Task: estimate the a search for surface states (r2SCAN+rVV10) result for galena (PbS) (space group Fm-3m).
Answer: theoretical band gap of the surface at the semilocal level 0.58 eV

Task: estimate the a search for surface states (r2SCAN+rVV10) result for AgGa2AsSe2 (space group I-4m2).
Answer: theoretical band gap of the surface at the semilocal level 0.37 eV

Task: estimate the a search for surface states (r2SCAN+rVV10) result for BaSc2Te4 (space group Pnma).
Answer: theoretical band gap of the surface at the semilocal level 0.65 eV

Task: estimate the a search for surface states (r2SCAN) result for HfZr2N4 (space group Pnma) (remark: may differ on a face or cut of like energy).
Answer: theoretical band gap of the surface at the semilocal level 1.40 eV

Q: What does a search for surface states (r2SCAN) give for Cu2InAlS4 (space group I-4) (remark: may differ on a face or cut of like energy)?
A: The theoretical band gap of the surface at the semilocal level is 1.18 eV.

Q: What does a search for surface states (r2SCAN) give for Sn3WO6 (space group R-3) (remark: a learned potential puts a cut that couldn't be used 0.21 J/m² lower)?
A: The theoretical band gap of the surface at the semilocal level is 0.72 eV.

Task: estimate the a search for surface states (r2SCAN, from the crystal's gap and with no slab) result for Ge5Te6 (space group R-3m) (remark: with no slab calculated).
Answer: theoretical band gap of the surface at the semilocal level 0.00 eV

Task: estimate the a search for surface states (r2SCAN) result for Mg2PN3 (space group Cmc21) (remark: may differ on a face or cut of like energy).
Answer: theoretical band gap of the surface at the semilocal level 2.69 eV